Crystal & Method & Remark & Distance to the nearest Co atom (at the easiest hop's saddle) [Å] & Height above the clean surface's outermost atom (at the easiest hop's saddle) [Å] & Bader charge (at the easiest hop's saddle) [e] & Magnitude of its Hirshfeld spin moment (at the easiest hop's saddle) [μB] \\
\hline
single Cu adatom on the Cu/Co(0001) surface alloy with 25% Cu in the top layer & RPBE & the added element's arrangement is assumed & 2.33 & 1.82 & 0.02 & 0.03 \\
a single Co adatom on one layer of pseudomorphic Co on Cu(100) & DFT (PBEsol) & the added element's arrangement is assumed & 2.12 & 1.45 & 0.08 & 2.10 \\